Simulation summary

When ZrIrCu (Cmcm) (under 5 GPa) is calculated with r²SCAN, the lowest zone-center optical phonon frequency (negative if imaginary) is 96.27 cm^-1.

We ran HSE on Zn4S3Se (P-4m2) (at 4 GPa) and found that its lowest zone-center optical phonon frequency (negative if imaginary) is 65.38 cm^-1.

We ran GGA-PBEsol on Li$_2$SrSe$_2$ (P$\bar{3}$m1) and found that its formation energy from the elements is -1.58 eV atom⁻¹.

We ran HSE on PbNb$_2$O$_6$ (lead metaniobate) (C2/m) and found that its lowest zone-center optical phonon frequency (negative if imaginary) is 47.39 cm^-1.

We ran r²SCAN on Nb$_3$N (R$\bar{3}$c) and found that its volume per atom is 14.9 Å³ per atom.

When eta-AuSn4 (Ccce) (-1.6% uniaxial strain along [001]) is calculated with GGA-PBEsol, the density of electronic states g(E) within roughly 0.2 eV on either side of the Fermi level is 0.440 states/eV per atom, the elastic strain energy is 1.329 meV/atom and the axial stress under uniaxial loading (tensile positive) is -1.008 GPa.

When ZnGa$_6$SnN$_8$ (P$\bar{4}$2m) is calculated with PET-OMat-S (machine-learned potential), the bulk elastic modulus is 154 GPa.

When MnGaGe (P4/nmm) ([100] axis strained uniaxially by -2.4%) is calculated with GGA-PBEsol, the volume per atom is 14.3 Å³ per atom.

When Cd$_2$OTe (I$\bar{4}$2d) (+3% equibiaxial strain in (001)) is calculated with HSE, the calculated direct gap E$_g$,dir is 0.582 eV, the elastic strain energy is 4.787 meV/atom and the mean biaxial stress (tension positive) is 1.020 GPa.

We ran vdW-DF3-opt1 on HfIrCu (Cmcm) (+0.8% equibiaxial strain in (010)) and found that its density of electronic states g(E) within roughly 0.2 eV on either side of the Fermi level is 0.564 states/eV per atom, its elastic strain energy is 1.362 meV/atom and its mean biaxial stress (tension positive) is 2.147 GPa.

We ran r²SCAN+SOC on WTiN (C2/m) and found that its formation energy from the elements is -0.77 eV atom⁻¹.

When MnTe (manganese telluride) (Cmc2$_1$) (under uniaxial strain of +2.4% in the [100] direction, other dimensions fixed) is calculated with PBEsol+SOC, the largest on-site spin moment is 4.061 μ_B and the largest orbital moment magnitude on any atom is 0.035 μ_B. In the lab, unstrained MnTe (NiAs type, P63/mmc) shows an ordered moment of 5 μB (for Mn).

When Ca$_4$AuGa (P4/mmm) is calculated with LDA+SOC, the density of electronic states g(E) within roughly 0.2 eV on either side of the Fermi level is 0.704 states/eV per atom.

We ran HSE06+D3 on 4H-tin disulfide ([0001]–[1$\bar{1}$00] shear strain: +5.4%) and found that its calculated direct gap E$_g$,dir is 2.518 eV, its elastic strain energy is 1.104 meV/atom and its shear stress component is 0.246 GPa. When unstrained SnS2 (CdI2 type (C6), P-3m1) is measured, the smallest direct gap is 2.88 eV (direct transition, optical absorption).

When ordered Cs$_{1.5}$K$_{0.5}$S (P$\bar{4}$m2) is calculated with r²SCAN, the static dielectric constant ε$_0$ is 7.2.

We ran HSE on Ag4GeS6Ti (P1) and found that its formation energy from the elements is -0.55 eV atom⁻¹.